Crystal  Theory  Remark  Thermochemical threshold energy at 0 K [eV]
gas-phase dissociative electron attachment e⁻ + GaMe(NHMe) → GaMe + NHMe⁻  CCSD(T)//ωB97X-D3(BJ)  not checked against measurements  1.40
gas-phase dissociative ionization e⁻ + GaH2(OSiMe3) → GaH(OSiMe3) + H⁺ + 2 e⁻  CCSD(T)//ωB97X-D3(BJ)  not checked against measurements  16.97
gas-phase dissociative electron attachment e⁻ + Zn(iPr)2 → Zn(iPr)⁻ + iPr  r2SCAN-D4//ωB97X-D3(BJ)  not checked against measurements  1.55
dissociative electron capture by gaseous SFBr to give SF⁻ and atomic bromine  CCSD(T)//ωB97X-D3(BJ)  not checked against measurements  0.00